[HSE06] Ga2Al4N3P3 (Cm, monoclinic), Si substitutional on Ga (4-fold site), 1 in 4 (remark: doubtful: it includes the strain energy of another functional's geometry): energy of substitution = 0.83 eV
[mBEEF] NbRhAu (I4mm), (110) surface, 11.9 Å film: electron work function = 4.96 eV
[r²SCAN] Ag2HgGeSe4 (I-42m, tetragonal): length of lattice vector a = 5.924 angstrom, cell length c = 12.13 angstrom, mass density = 6.280 g/cm^3, average nearest-neighbor distance = 2.490 angstrom, smallest interatomic separation = 2.389 angstrom
[HSE06] Ta3Mo(010) slab (Immm, orthorhombic), 4.6 Å film: N(E) within ~0.2 eV of E_F = 1.052 states/eV per atom
[r²SCAN+rVV10] Ca2IrInN (P4/mmm), Rh substituting for Ir, 1 in 6: N(E) within ~0.4 eV of E_F = 0.427 states/eV per atom
[HSE06] TaOI2, neutral Ta vacancy in a sheet, 32-atom cell: CBM depth below vacuum = 4.91 eV
[HSE06+D3(BJ)] NbWS3Te (Pm, monoclinic), neutral S vacancy (site 2 of 3), 36-atom cell: N(E) within ~0.4 eV of E_F = 0.273 states/eV per atom
[WC] Ba2NiGe(11-20) slab (R3m, rhombohedral), 6.4 Å film (remark: doubtful: it includes the strain energy of another functional's geometry): surface energy = 0.77 J m⁻²
[r²SCAN] TlNiO3 (Pnma), (001) surface, 10.4 Å film: N(E) within ~0.2 eV of E_F = 0.154 states/eV per atom, spin polarization near the Fermi level = 97.42 %, largest local spin magnetic moment μ_spin = 0.978 μB
[r²SCAN] HfZrCuSi4(001) slab (Cmcm, orthorhombic), 5.5 Å film: average nearest-neighbor distance = 2.489 angstrom, geometric slab thickness excluding atomic radii = 3.890 angstrom, smallest interatomic separation = 2.293 angstrom
[revPBE0] ScSbO4 (P2_1/c, monoclinic), neutral O vacancy (next to 2 Sb and 1 Sc), 24-atom cell: calculated largest eigenvalue gap in the neighborhood of the Fermi level = 3.354 eV, calculated ε(lowest unoccupied) − ε(highest occupied) = 3.354 eV
[r²SCAN+D3(BJ)] AuN2Se (P-1, triclinic): mass density = 5.543 g/cm^3, average nearest-neighbor distance = 1.768 angstrom, length of lattice vector a = 3.656 angstrom, b-axis lattice constant = 6.180 angstrom, cell length c = 8.150 angstrom, average distance between Se and its 3 nearest neighbours = 2.463 angstrom
[r²SCAN] Ti4InN2S (P-6m2, hexagonal), neutral Ti vacancy (site 2 of 2), 32-atom cell: mean outward NN displacement Δr around the defect = 0.075 angstrom, greatest distance moved by any host atom = 0.087 angstrom
[HSE06] Ga3SeS2, Pb substituting for Ga (site 4 of 6) in a sheet, 1 in 18: electron work function = 4.67 eV
[BLYP] LaInF6 (Fm-3m): calculated largest eigenvalue gap in the neighborhood of the Fermi level = 6.162 eV, calculated ε(lowest unoccupied) − ε(highest occupied) = 6.162 eV
[optB86b-vdW] ZrVB4 (P6/mmm, hexagonal), Hf substitutional on Zr, 1 in 4: R at 589 nm = 50.75 %, real part of the complex refractive index at 589 nm = 2.758, extinction coefficient at 589 nm = 2.877, real part of the complex refractive index at 193 nm = 2.330, extinction coefficient at 193 nm = 1.763